First-principles data

crystal; case; method; remark; isotropic ¹⁷O hyperfine coupling [MHz]; principal ¹⁷O hyperfine value (smallest in size) [MHz]; principal ¹⁷O hyperfine value (middle in size) [MHz]; principal ¹⁷O hyperfine value (largest in size) [MHz]
non-crystalline In–Ga–Zn oxide with [In]:[Ga]:[Zn] = 2:1:2; "O atom (neighbours Zn at 1.94 Å (which has 4 O), Ga at 2.00 Å (5 O), In at 2.24 Å (5 O), In at 2.26 Å (5 O); 2.63 Å from the defect) at interstitial H (charge 0; as H on metal; nearest metals Zn at 1.7 Å, Zn at 1.8 Å, In at 2.9 Å, In at 3.3 Å and In at 3.5 Å)"; LAK on r²SCAN geometries; "a learned potential made the glass; the structure isn't a minimum in HSE06; this form is never the stable one in HSE06"; -27.3; -11.7; -12.2; -57.9
amorphous In-Ga-Zn oxide (In:Ga:Zn = 1:2:1); "O atom (neighbours Ga at 1.87 Å (which has 4 O), Ga at 1.93 Å (3 O), Zn at 1.96 Å (4 O), In at 2.64 Å (5 O); 2.91 Å from the defect) at an O vacancy (charge +1; the missing O was bonded to 1 In and 2 Ga; nearest metals Ga at 1.8 Å, Ga at 2.3 Å, In at 3.3 Å, In at 3.3 Å and Ga at 3.5 Å)"; r2SCAN meta-GGA; "not checked against measurements; a learned potential made the glass; this form is never the stable one in HSE06"; -78.0; -68.0; -68.0; -99.0
non-crystalline In–Ga–Zn oxide with [In]:[Ga]:[Zn] = 3:2:1; "O atom (neighbours Ga at 1.85 Å (which has 4 O), Ga at 1.90 Å (3 O), Zn at 1.91 Å (3 O); 2.63 Å from the defect) at an O vacancy holding one H (charge 0; as H on metal; the missing O was bonded to 1 Ga and 3 Zn; nearest metals Zn at 1.7 Å, Ga at 1.8 Å, Zn at 2.0 Å, In at 3.2 Å and Ga at 3.5 Å)"; r2SCAN meta-GGA; "not checked against measurements; a learned potential made the glass; this form is never the stable one in HSE06"; -41.6; -29.5; -29.6; -65.7
non-crystalline In–Ga–Zn oxide with [In]:[Ga]:[Zn] = 4:2:3; "O atom (neighbours Zn at 2.16 Å (which has 5 O), In at 2.18 Å (5 O), In at 2.20 Å (5 O), In at 2.26 Å (5 O); 2.82 Å from the defect) at an O vacancy (charge +1; the missing O was bonded to 4 In; nearest metals In at 2.2 Å, In at 2.3 Å, In at 2.4 Å, In at 2.5 Å and In at 3.2 Å)"; HSE06 on r²SCAN geometries; "not checked against measurements; a learned potential made the glass; it may ionize in a larger cell; this form is never the stable one in HSE06"; -91.0; -84.0; -85.0; -105
amorphous phase of InGaZnO4 (270 K/ps quench); "O atom (neighbours Ga at 1.86 Å (which has 4 O), In at 2.04 Å (3 O), Zn at 2.06 Å (4 O); 2.55 Å from the defect) at an O vacancy holding one H (charge 0; as H on metal; the missing O was bonded to 2 In, 1 Ga and 1 Zn; nearest metals Ga at 1.8 Å, Zn at 1.8 Å, In at 2.3 Å, In at 3.5 Å and In at 3.6 Å)"; HSE06 on r²SCAN geometries; "not checked against measurements; a learned potential made the glass; this form is never the stable one in HSE06"; -44.1; -25.9; -26.5; -79.9
non-crystalline In–Ga–Zn oxide with [In]:[Ga]:[Zn] = 2:3:1; "O atom (neighbours Ga at 1.82 Å (which has 4 O), In at 2.10 Å (6 O), In at 2.17 Å (3 O); 2.78 Å from the defect) at an O vacancy holding one H (charge 0; as H on metal; the missing O was bonded to 2 Ga and 1 Zn; nearest metals Zn at 2.1 Å, In at 2.1 Å, In at 2.5 Å, Ga at 3.2 Å and Ga at 3.6 Å)"; HSE06 on r²SCAN geometries; "not checked against measurements; a learned potential made the glass; this form is never the stable one in HSE06"; -67.1; -56.9; -57.2; -87.2
non-crystalline In–Ga–Zn oxide with [In]:[Ga]:[Zn] = 1:1:2; "O atom (neighbours Ga at 1.81 Å (which has 3 O), In at 2.10 Å (6 O), In at 2.25 Å (6 O); 2.85 Å from the defect) at an O vacancy (charge +1; the missing O was bonded to 1 Ga and 3 Zn; nearest metals Ga at 1.8 Å, Zn at 2.1 Å, Zn at 2.2 Å, Zn at 2.2 Å and In at 2.9 Å)"; LAK on r²SCAN geometries; "not checked against measurements; a learned potential made the glass; it may ionize in a larger cell; this form is never the stable one in HSE06"; -47.0; -35.7; -36.3; -69.1
a-Ga-Zn-O (cation ratio Ga:Zn = 1:1); "O atom (neighbours Ga at 1.85 Å (which has 4 O), Zn at 2.02 Å (4 O), Zn at 2.05 Å (4 O), Zn at 2.15 Å (5 O); 2.3 Å from the defect) at interstitial H (charge 0; as H on metal; nearest metals Zn at 1.8 Å, Zn at 1.9 Å, Ga at 2.5 Å, Ga at 3.2 Å and Zn at 3.5 Å)"; LAK on r²SCAN geometries; "a learned potential made the glass; the structure isn't a minimum in HSE06; this form is never the stable one in HSE06"; -57.0; -28.0; -28.0; -115
non-crystalline In–Ga–Zn oxide with [In]:[Ga]:[Zn] = 3:1:2; "O atom (neighbours Ga at 1.85 Å (which has 4 O), Zn at 1.90 Å (4 O), Zn at 2.00 Å (4 O); 2.37 Å from the defect) at interstitial H (charge 0; as H on metal; nearest metals Zn at 1.9 Å, In at 2.0 Å, Ga at 2.6 Å, In at 2.9 Å and Zn at 3.0 Å)"; r2SCAN meta-GGA; "a learned potential made the glass; the structure isn't a minimum in HSE06; this form is never the stable one in HSE06"; -20.5; -1.7; -1.8; -57.9
amorphous In-Ga-Zn oxide (In:Ga:Zn = 2:1:1); "O atom (neighbours Ga at 2.08 Å (which has 4 O), In at 2.10 Å (5 O), In at 2.14 Å (5 O), In at 2.35 Å (6 O); 2.44 Å from the defect) at an O vacancy holding two H (charge +1; as two H on metals; the missing O was bonded to 1 In, 1 Ga and 1 Zn; nearest metals Zn at 1.7 Å, Ga at 2.0 Å, In at 2.3 Å, Ga at 2.8 Å and Zn at 3.6 Å)"; HSE06 on r²SCAN geometries; "a learned potential made the glass; the structure isn't a minimum in HSE06; this form is never the stable one in HSE06"; -19.7; -8.8; -8.9; -41.4
non-crystalline In–Ga–Zn oxide with [In]:[Ga]:[Zn] = 5:1:3; "O atom (neighbours Zn at 1.89 Å (which has 4 O), In at 2.05 Å (5 O), In at 2.13 Å (5 O); 2.7 Å from the defect) at an O vacancy (charge +1; the missing O was bonded to 3 In and 1 Zn; nearest metals Zn at 1.8 Å, In at 2.2 Å, In at 2.3 Å, In at 2.5 Å and In at 3.6 Å)"; LAK on r²SCAN geometries; "not checked against measurements; a learned potential made the glass; it may ionize in a larger cell; this form is never the stable one in HSE06"; -34.5; -29.1; -29.2; -45.1
amorphous In-Zn oxide (In:Zn = 1:3); "O atom (neighbours Zn at 1.91 Å (which has 4 O), Zn at 1.98 Å (4 O), Zn at 1.99 Å (5 O), Zn at 2.05 Å (5 O); 3.42 Å from the defect) at an O vacancy (charge +1; the missing O was bonded to 1 In and 3 Zn; nearest metals Zn at 1.9 Å, Zn at 1.9 Å, Zn at 2.5 Å, In at 2.6 Å and In at 3.3 Å)"; r2SCAN meta-GGA; "not checked against measurements; a learned potential made the glass; it may ionize in a larger cell; this form is never the stable one in HSE06"; -33.4; -27.5; -27.5; -45.1
non-crystalline In–Ga–Zn oxide with [In]:[Ga]:[Zn] = 1:3:2; "O atom (neighbours Zn at 1.86 Å (which has 2 O), Ga at 1.87 Å (5 O), Zn at 1.97 Å (4 O); 1.79 Å from the defect) at an O vacancy holding one H (charge 0; as H on metal; the missing O was bonded to 2 Ga and 1 Zn; nearest metals Zn at 1.4 Å, Ga at 1.9 Å, Ga at 2.3 Å, Zn at 3.1 Å and Zn at 3.7 Å)"; r2SCAN meta-GGA; "not checked against measurements; a learned potential made the glass; this form is never the stable one in HSE06"; -34.7; -20.7; -21.3; -62.2
non-crystalline In–Ga–Zn oxide with [In]:[Ga]:[Zn] = 4:1:1; "O atom (neighbours Zn at 1.94 Å (which has 4 O), In at 2.11 Å (5 O), In at 2.17 Å (6 O), In at 2.17 Å (6 O); 2.59 Å from the defect) at interstitial H (charge 0; as H on metal; nearest metals Zn at 1.7 Å, In at 2.7 Å, In at 2.7 Å, In at 2.8 Å and In at 3.0 Å)"; HSE06 on r²SCAN geometries; "a learned potential made the glass; this form is never the stable one in HSE06"; -20.2; -10.4; -10.8; -39.5
a-Ga-Zn-O (cation ratio Ga:Zn = 1:5); "O atom (neighbours Zn at 1.83 Å (which has 3 O), Zn at 1.93 Å (4 O), Zn at 1.94 Å (4 O); 3.13 Å from the defect) at an O vacancy (charge +1; the missing O was bonded to 1 Ga and 3 Zn; nearest metals Ga at 1.7 Å, Zn at 1.9 Å, Zn at 2.5 Å, Zn at 2.7 Å and Ga at 3.2 Å)"; HSE06 on r²SCAN geometries; "not checked against measurements; a learned potential made the glass; this form is never the stable one in HSE06"; -44.3; -30.2; -30.4; -72.2
a-Ga-Zn-O (cation ratio Ga:Zn = 5:1); "O atom (neighbours Ga at 1.86 Å (which has 4 O), Ga at 1.89 Å (3 O), Ga at 1.91 Å (5 O); 3.21 Å from the defect) at an O vacancy (charge +1; the missing O was bonded to 3 Ga; nearest metals Ga at 1.6 Å, Ga at 1.7 Å, Ga at 2.6 Å, Ga at 3.3 Å and Ga at 3.4 Å)"; r2SCAN meta-GGA; "not checked against measurements; a learned potential made the glass; the structure isn't a minimum in HSE06; this form is never the stable one in HSE06"; -16.7; -7.5; -7.7; -34.8
a-In-Zn-O (cation ratio In:Zn = 2:1); "O atom (neighbours Zn at 1.86 Å (which has 4 O), In at 2.04 Å (5 O), In at 2.13 Å (6 O); 2.33 Å from the defect) at an O vacancy holding two H (charge +1; as two H on metals; the missing O was bonded to 3 In and 1 Zn; nearest metals In at 2.2 Å, In at 2.2 Å, In at 2.5 Å, Zn at 2.6 Å and In at 3.3 Å)"; HSE06 on r²SCAN geometries; "a learned potential made the glass; the structure isn't a minimum in HSE06; this form is never the stable one in HSE06"; -34.1; -12.5; -13.2; -76.7
amorphous Ga2O3 (a-Ga2O3); "O atom (neighbours Ga at 1.83 Å (which has 4 O), Ga at 1.92 Å (3 O), Ga at 1.94 Å (4 O); 2.78 Å from the defect) at an O vacancy holding one H (charge 0; as H on metal; the missing O was bonded to 3 Ga; nearest metals Ga at 1.8 Å, Ga at 1.9 Å, Ga at 2.1 Å, Ga at 3.1 Å and Ga at 3.3 Å)"; LAK on r²SCAN geometries; "not checked against measurements; a learned potential made the glass; this form is never the stable one in HSE06"; -41.9; -34.5; -34.7; -56.4
amorphous In-Ga oxide (In:Ga = 1:2); "O atom (neighbours Ga at 1.89 Å (which has 3 O), In at 2.12 Å (5 O), In at 2.31 Å (5 O), In at 2.38 Å (6 O); 3.38 Å from the defect) at an O vacancy (charge +1; the missing O was bonded to 3 Ga; nearest metals Ga at 1.8 Å, Ga at 2.0 Å, Ga at 2.2 Å, In at 3.3 Å and Ga at 3.4 Å)"; LAK on r²SCAN geometries; "not checked against measurements; a learned potential made the glass; this form is never the stable one in HSE06"; -56.2; -41.9; -42.4; -84.4
non-crystalline In–Ga–Zn oxide with [In]:[Ga]:[Zn] = 1:4:1; "O atom (neighbours Ga at 1.86 Å (which has 5 O), Ga at 1.88 Å (3 O), In at 2.08 Å (5 O); 3.38 Å from the defect) at an O vacancy holding one H (charge 0; as H on metal; the missing O was bonded to 1 In, 1 Ga and 1 Zn; nearest metals Ga at 1.7 Å, In at 1.8 Å, Zn at 2.1 Å, Ga at 3.5 Å and Zn at 3.6 Å)"; r2SCAN meta-GGA; "not checked against measurements; a learned potential made the glass; it may ionize in a larger cell; this form is never the stable one in HSE06"; -43.4; -35.5; -35.7; -58.9
non-crystalline In–Ga–Zn oxide with [In]:[Ga]:[Zn] = 1:3:6; "O atom (neighbours Zn at 1.91 Å (which has 4 O), Zn at 1.95 Å (4 O), Zn at 2.08 Å (5 O), In at 2.15 Å (5 O); 4.81 Å from the defect) at interstitial H (charge 0; as H on metal; nearest metals Zn at 1.7 Å, Zn at 1.7 Å, Zn at 2.6 Å, Zn at 3.3 Å and Ga at 3.4 Å)"; HSE06 on r²SCAN geometries; "a learned potential made the glass; the structure isn't a minimum in HSE06; this form is never the stable one in HSE06"; -14.6; 2.7; 2.9; -49.3
a-In-Zn-O (cation ratio In:Zn = 5:1); "O atom (neighbours Zn at 1.97 Å (which has 4 O), In at 2.12 Å (6 O), In at 2.20 Å (4 O), In at 2.39 Å (6 O); 3.05 Å from the defect) at an O vacancy (charge +1; the missing O was bonded to 2 In and 1 Zn; nearest metals In at 1.6 Å, Zn at 2.1 Å, In at 2.5 Å, In at 2.6 Å and Zn at 2.7 Å)"; r2SCAN meta-GGA; "not checked against measurements; a learned potential made the glass; it may ionize in a larger cell; this form is never the stable one in HSE06"; -56.9; -43.8; -44.0; -82.9
amorphous In-Ga-Zn oxide (In:Ga:Zn = 5:1:6); "O atom (neighbours Ga at 1.94 Å (which has 4 O), Zn at 1.99 Å (4 O), Zn at 2.00 Å (4 O), Zn at 2.10 Å (4 O); 2.54 Å from the defect) at interstitial H (charge 0; as H on metal; nearest metals Ga at 1.8 Å, Zn at 2.6 Å, Zn at 2.7 Å, Ga at 2.7 Å and In at 3.1 Å)"; r2SCAN meta-GGA; "a learned potential made the glass; this form is never the stable one in HSE06"; -30.3; -18.7; -18.8; -53.6
a-Ga-Zn-O (cation ratio Ga:Zn = 2:1); "O atom (neighbours Ga at 1.84 Å (which has 3 O), Zn at 1.92 Å (4 O), Ga at 2.18 Å (5 O); 2.02 Å from the defect) at an O vacancy holding one H (charge 0; as H on metal; the missing O was bonded to 2 Ga and 1 Zn; nearest metals Zn at 1.8 Å, Ga at 1.8 Å, Ga at 2.4 Å, Ga at 3.0 Å and Ga at 3.3 Å)"; r2SCAN meta-GGA; "not checked against measurements; a learned potential made the glass; this form is never the stable one in HSE06"; -73.0; -50.0; -50.0; -119
amorphous In-Ga-Zn oxide (In:Ga:Zn = 2:1:3); "O atom (neighbours Ga at 1.86 Å (which has 3 O), Zn at 1.97 Å (4 O), In at 2.15 Å (5 O); 2.86 Å from the defect) at an O vacancy (charge +1; the missing O was bonded to 1 Ga and 2 Zn; nearest metals Ga at 1.7 Å, Zn at 2.0 Å, Zn at 2.1 Å, Zn at 3.0 Å and Ga at 3.5 Å)"; HSE06 on r²SCAN geometries; "not checked against measurements; a learned potential made the glass; this form is never the stable one in HSE06"; -39.5; -29.2; -29.6; -59.7
amorphous Ga-Zn oxide (Ga:Zn = 1:2); "O atom (neighbours Ga at 1.82 Å (which has 3 O), Zn at 1.96 Å (5 O), Zn at 2.04 Å (4 O); 3.03 Å from the defect) at an O vacancy (charge +1; the missing O was bonded to 1 Ga and 2 Zn; nearest metals Zn at 1.4 Å, Ga at 1.8 Å, Zn at 3.0 Å, Zn at 3.3 Å and Ga at 3.4 Å)"; LAK on r²SCAN geometries; "not checked against measurements; a learned potential made the glass; this form is never the stable one in HSE06"; -38.0; -26.7; -27.4; -59.9
a-In-Zn-O (cation ratio In:Zn = 1:1); "O atom (neighbours Zn at 1.96 Å (which has 4 O), Zn at 2.09 Å (4 O), In at 2.20 Å (6 O), In at 2.40 Å (6 O); H at 2.23 Å; 2.23 Å from the defect) at interstitial H (charge 0; as H on metal; nearest metals Zn at 1.7 Å, Zn at 1.9 Å, Zn at 2.5 Å, Zn at 3.1 Å and Zn at 3.1 Å)"; r2SCAN meta-GGA; "a learned potential made the glass; the structure isn't a minimum in HSE06; this form is never the stable one in HSE06"; -52.3; -31.1; -31.4; -94.5
a-In-Ga-O (cation ratio In:Ga = 1:1); "O atom (neighbours Ga at 1.85 Å (which has 4 O), Ga at 1.86 Å (3 O), In at 2.16 Å (5 O); 2.89 Å from the defect) at an O vacancy (charge +1; the missing O was bonded to 3 Ga; nearest metals Ga at 2.0 Å, Ga at 2.0 Å, Ga at 2.4 Å, In at 3.4 Å and Ga at 3.7 Å)"; r2SCAN meta-GGA; "not checked against measurements; a learned potential made the glass; it may ionize in a larger cell; this form is never the stable one in HSE06"; -93.0; -85.0; -85.0; -108
non-crystalline In–Ga–Zn oxide with [In]:[Ga]:[Zn] = 3:1:1; "O atom (neighbours Zn at 1.97 Å (which has 4 O), In at 2.17 Å (6 O), In at 2.18 Å (6 O), In at 2.25 Å (6 O); 2.49 Å from the defect) with the most spin in its sphere at interstitial H (charge 0; as H on metal; nearest metals Zn at 1.7 Å, In at 1.9 Å, In at 3.4 Å, In at 3.5 Å and Zn at 3.6 Å)"; LAK on r²SCAN geometries; "a learned potential made the glass; the structure isn't a minimum in HSE06; this form is never the stable one in HSE06"; -46.0; -10.0; -10.0; -119
a-In-Zn-O (cation ratio In:Zn = 1:2); "O atom (neighbours Zn at 1.91 Å (which has 3 O), Zn at 1.99 Å (4 O), Zn at 2.14 Å (5 O), In at 2.24 Å (4 O); 3.3 Å from the defect) at an O vacancy holding one H (charge 0; as H on metal; the missing O was bonded to 1 In and 2 Zn; nearest metals Zn at 1.8 Å, Zn at 2.0 Å, In at 2.1 Å, In at 3.2 Å and Zn at 3.3 Å)"; HSE06 on r²SCAN geometries; "not checked against measurements; a learned potential made the glass; it may ionize in a larger cell; this form is never the stable one in HSE06"; -105; -97.0; -98.0; -122